CoSe (space group P63/mmc), (11-20) surface, 8.9 Å film | GGA-PBE | density of states within about 0.4 eV of the Fermi energy 0.839 states/eV per atom
LaZnSbO, (100) film, about 8 Å thick (on the ordered crystal's own axes) | WC | electron affinity 2.5 eV